First-principles data

[r2SCAN+SOC] monoclinic AsBa₃N (C2/m, monoclinic): undoped thermopower S at 600 K with relaxation time inversely proportional to the DOS = 496 μV/K, undoped thermopower S at 900 K with relaxation time inversely proportional to the DOS = 275 μV/K
[r2SCAN+SOC] Pt2CuIn (P4/mmm) (remark: The undoped crystal's own electrons and holes change the coefficient by 10 μV/K or more up to 10²¹ per cm³ at 300 K, up to 10²¹ at 600 K and up to 10²¹ at 900 K, and the second set's often at heavier doping and lower temperature too. Those values hang on the overlap, and on giving electrons and holes the same relaxation time): undoped thermopower S at 300 K with relaxation time inversely proportional to the DOS = 1 μV/K, undoped thermopower S at 600 K with relaxation time inversely proportional to the DOS = 1 μV/K, undoped thermopower S at 900 K with relaxation time inversely proportional to the DOS = -2 μV/K
[HSE06+SOC] LaCuSe2 (P21/c): undoped thermopower S at 900 K with relaxation time inversely proportional to the DOS = -93 μV/K
[r2SCAN+SOC] rhombohedral Ga₄HgP₄Se (R3m, rhombohedral) (remark: The undoped crystal's own electrons and holes change the coefficient by 10 μV/K or more up to 10¹⁸ per cm³ at 900 K, and the second set's often at heavier doping and lower temperature too. Those values hang on the gap, and on giving electrons and holes the same relaxation time. r2SCAN usually makes a gap too narrow. HSE06 gives these bands a gap of 1.53 eV): undoped thermopower S at 600 K with relaxation time inversely proportional to the DOS = -916 μV/K, undoped thermopower S at 900 K with relaxation time inversely proportional to the DOS = -609 μV/K
[r2SCAN+SOC] tetragonal Au₂BaTe₂ (I4₁/amd, tetragonal): undoped thermopower S at 600 K with relaxation time inversely proportional to the DOS = -685 μV/K, undoped thermopower S at 900 K with relaxation time inversely proportional to the DOS = -526 μV/K
[r2SCAN+SOC] Ba2CaPd3O6 (Fmmm): undoped thermopower S at 900 K with relaxation time inversely proportional to the DOS = 64 μV/K
[r2SCAN+SOC] ErAgSn (P63mc) (remark: The undoped crystal's own electrons and holes change the coefficient by 10 μV/K or more up to 10²⁰ per cm³ at 300 K, up to 10²⁰ at 600 K and up to 10²¹ at 900 K, and the second set's often at heavier doping and lower temperature too. Those values, of which some even have their sign reversed, hang on the overlap, and on giving electrons and holes the same relaxation time. r2SCAN can close a real gap. In the DFT code and without spin-orbit coupling, HSE06 gives these bands no gap): undoped thermopower S at 300 K with relaxation time inversely proportional to the DOS = 5 μV/K, undoped thermopower S at 600 K with relaxation time inversely proportional to the DOS = 10 μV/K, undoped thermopower S at 900 K with relaxation time inversely proportional to the DOS = 11 μV/K
[r2SCAN+SOC] CdIn2SiAs4 (I-42m) (remark: The undoped crystal's own electrons and holes change the coefficient by 10 μV/K or more up to 10¹⁹ per cm³ at 900 K, and the second set's often at heavier doping and lower temperature too. Those values hang on the gap, and on giving electrons and holes the same relaxation time. r2SCAN usually makes a gap too narrow. HSE06 gives these bands a gap of 0.94 eV): undoped thermopower S at 600 K with relaxation time inversely proportional to the DOS = -472 μV/K, undoped thermopower S at 900 K with relaxation time inversely proportional to the DOS = -295 μV/K
[r2SCAN+SOC] TaTc (Pm-3m) (remark: The undoped crystal's own electrons and holes change the coefficient by 10 μV/K or more up to 10²¹ per cm³ at 300 K, up to 10²¹ at 600 K and up to 10²¹ at 900 K, and the second set's often at heavier doping and lower temperature too. Those values hang on the overlap, and on giving electrons and holes the same relaxation time. HSE06 gives these bands no gap): undoped thermopower S at 300 K with relaxation time inversely proportional to the DOS = 1 μV/K, undoped thermopower S at 600 K with relaxation time inversely proportional to the DOS = 2 μV/K, undoped thermopower S at 900 K with relaxation time inversely proportional to the DOS = 2 μV/K
[r2SCAN+SOC] orthorhombic AuBaNSr (Cmcm, orthorhombic) (remark: The undoped crystal's own electrons and holes change the coefficient by 10 μV/K or more up to 10¹⁹ per cm³ at 300 K, up to 10²⁰ at 600 K and up to 10²¹ at 900 K, and the second set's often at heavier doping and lower temperature too. Those values, of which some even have their sign reversed, hang on the gap, and on giving electrons and holes the same relaxation time. r2SCAN usually makes a gap too narrow. HSE06 gives these bands a gap of 0.13 eV): undoped thermopower S at 300 K with relaxation time inversely proportional to the DOS = -215 μV/K, undoped thermopower S at 600 K with relaxation time inversely proportional to the DOS = -160 μV/K, undoped thermopower S at 900 K with relaxation time inversely proportional to the DOS = -164 μV/K
[r2SCAN+SOC] tetragonal As₄CdIn₂Sn (I4̄2m, tetragonal) (remark: The undoped crystal's own electrons and holes change the coefficient by 10 μV/K or more up to 10¹⁹ per cm³ at 300 K, up to 10¹⁹ at 600 K and up to 10²⁰ at 900 K, and the second set's often at heavier doping and lower temperature too. Those values, of which some even have their sign reversed, hang on the gap, and on giving electrons and holes the same relaxation time. r2SCAN usually makes a gap too narrow. HSE06 gives these bands a gap of 0.30 eV): undoped thermopower S at 300 K with relaxation time inversely proportional to the DOS = -35 μV/K, undoped thermopower S at 600 K with relaxation time inversely proportional to the DOS = -12 μV/K, undoped thermopower S at 900 K with relaxation time inversely proportional to the DOS = -11 μV/K
[r2SCAN+SOC] monoclinic Ga₂InSb₃ (Cc, monoclinic) (remark: The undoped crystal's own electrons and holes change the coefficient by 10 μV/K or more up to 10¹⁸ per cm³ at 300 K, up to 10¹⁹ at 600 K and up to 10¹⁹ at 900 K, and the second set's often at heavier doping and lower temperature too. Those values, of which some even have their sign reversed, hang on the gap, and on giving electrons and holes the same relaxation time. r2SCAN usually makes a gap too narrow. HSE06 gives these bands a gap of 0.40 eV): undoped thermopower S at 300 K with relaxation time inversely proportional to the DOS = -142 μV/K, undoped thermopower S at 600 K with relaxation time inversely proportional to the DOS = -70 μV/K, undoped thermopower S at 900 K with relaxation time inversely proportional to the DOS = -61 μV/K
[r2SCAN+SOC] tetragonal O₆RhSr₂Ta (I4/m, tetragonal) (remark: The undoped crystal's own electrons and holes change the coefficient by 10 μV/K or more up to 10¹⁸ per cm³ at 900 K, and the second set's often at heavier doping and lower temperature too. Those values hang on the gap, and on giving electrons and holes the same relaxation time. r2SCAN usually makes a gap too narrow. HSE06 gives these bands a gap of 2.99 eV): undoped thermopower S at 900 K with relaxation time inversely proportional to the DOS = -854 μV/K
[r2SCAN+SOC] K3As (P63/mmc) (remark: The undoped crystal's own electrons and holes change the coefficient by 10 μV/K or more up to 10¹⁹ per cm³ at 600 K and up to 10²⁰ at 900 K, and the second set's often at heavier doping and lower temperature too. Those values, of which some even have their sign reversed, hang on the gap, and on giving electrons and holes the same relaxation time. r2SCAN usually makes a gap too narrow. HSE06 gives these bands a gap of 0.71 eV; The holes are so heavy that they may hop rather than move in bands, which the calculation assumes): undoped thermopower S at 600 K with relaxation time inversely proportional to the DOS = -322 μV/K, undoped thermopower S at 900 K with relaxation time inversely proportional to the DOS = -193 μV/K
[HSE06+SOC] SrIr2P2 (P3221): undoped thermopower S at 300 K with relaxation time inversely proportional to the DOS = -180 μV/K, undoped thermopower S at 600 K with relaxation time inversely proportional to the DOS = -109 μV/K, undoped thermopower S at 900 K with relaxation time inversely proportional to the DOS = -90 μV/K
[r2SCAN+SOC] monoclinic AgGeO₅Sb (C2/c, monoclinic) (remark: The undoped crystal's own electrons and holes change the coefficient by 10 μV/K or more up to 10¹⁸ per cm³ at 600 K and up to 10²⁰ at 900 K, and the second set's often at heavier doping and lower temperature too. Those values, of which some even have their sign reversed, hang on the gap, and on giving electrons and holes the same relaxation time. r2SCAN usually makes a gap too narrow. HSE06 gives these bands a gap of 2.05 eV; The holes are so heavy that they may hop rather than move in bands, which the calculation assumes): undoped thermopower S at 600 K with relaxation time inversely proportional to the DOS = -644 μV/K, undoped thermopower S at 900 K with relaxation time inversely proportional to the DOS = -411 μV/K
[HSE06+SOC] tetragonal SiTe₄Zn₂ (I4̄2m, tetragonal): undoped thermopower S at 900 K with relaxation time inversely proportional to the DOS = -485 μV/K
[r2SCAN+SOC] tetragonal Bi₂Pd₄Sb₂Zr₃ (I4̄2m, tetragonal) (remark: The undoped crystal's own electrons and holes change the coefficient by 10 μV/K or more up to 10¹⁸ per cm³ at 600 K and up to 10¹⁹ at 900 K, and the second set's often at heavier doping and lower temperature too. Those values, of which some even have their sign reversed, hang on the gap, and on giving electrons and holes the same relaxation time. HSE06 gives these bands a gap of 0.78 eV): undoped thermopower S at 600 K with relaxation time inversely proportional to the DOS = -301 μV/K, undoped thermopower S at 900 K with relaxation time inversely proportional to the DOS = -212 μV/K
[r2SCAN+SOC] chalcopyrite P₂SnZn (I4̄2d, tetragonal): undoped thermopower S at 900 K with relaxation time inversely proportional to the DOS = -649 μV/K
[r2SCAN+SOC] monoclinic AuS₂Sb₂ (P2₁/m, monoclinic) (remark: The undoped crystal's own electrons and holes change the coefficient by 10 μV/K or more up to 10²¹ per cm³ at 300 K, up to 10²¹ at 600 K and up to 10²¹ at 900 K, and the second set's often at heavier doping and lower temperature too. Those values hang on the overlap, and on giving electrons and holes the same relaxation time. r2SCAN can close a real gap. HSE06 gives these bands no gap): undoped thermopower S at 300 K with relaxation time inversely proportional to the DOS = 16 μV/K, undoped thermopower S at 600 K with relaxation time inversely proportional to the DOS = 17 μV/K, undoped thermopower S at 900 K with relaxation time inversely proportional to the DOS = 17 μV/K
[HSE06+SOC] Ag3SnP7 (P21/m): undoped thermopower S at 600 K with relaxation time inversely proportional to the DOS = -430 μV/K, undoped thermopower S at 900 K with relaxation time inversely proportional to the DOS = -260 μV/K
[r2SCAN+SOC] Li3DySb2 (P-3m1) (remark: The undoped crystal's own electrons and holes change the coefficient by 10 μV/K or more up to 10¹⁹ per cm³ at 300 K, up to 10²⁰ at 600 K and up to 10²⁰ at 900 K, and the second set's often at heavier doping and lower temperature too. Those values, of which some even have their sign reversed, hang on the overlap, and on giving electrons and holes the same relaxation time. r2SCAN can close a real gap. In the DFT code and without spin-orbit coupling, HSE06 gives these bands a gap of 0.12 eV): undoped thermopower S at 300 K with relaxation time inversely proportional to the DOS = 62 μV/K, undoped thermopower S at 600 K with relaxation time inversely proportional to the DOS = 57 μV/K, undoped thermopower S at 900 K with relaxation time inversely proportional to the DOS = 52 μV/K
[r2SCAN+SOC] orthorhombic AgSeTl (Pnma, orthorhombic) (remark: The undoped crystal's own electrons and holes change the coefficient by 10 μV/K or more up to 10¹⁸ per cm³ at 600 K and up to 10¹⁹ at 900 K, and the second set's often at heavier doping and lower temperature too. Those values, of which some even have their sign reversed, hang on the gap, and on giving electrons and holes the same relaxation time. r2SCAN usually makes a gap too narrow. HSE06 gives these bands a gap of 0.99 eV): undoped thermopower S at 600 K with relaxation time inversely proportional to the DOS = -565 μV/K, undoped thermopower S at 900 K with relaxation time inversely proportional to the DOS = -389 μV/K
[r2SCAN+SOC] orthorhombic BiInSe₃ (Cmc2₁, orthorhombic) (remark: The undoped crystal's own electrons and holes change the coefficient by 10 μV/K or more up to 10¹⁸ per cm³ at 900 K, and the second set's often at heavier doping and lower temperature too. Those values hang on the gap, and on giving electrons and holes the same relaxation time. r2SCAN usually makes a gap too narrow. HSE06 gives these bands a gap of 1.15 eV): undoped thermopower S at 600 K with relaxation time inversely proportional to the DOS = -733 μV/K, undoped thermopower S at 900 K with relaxation time inversely proportional to the DOS = -485 μV/K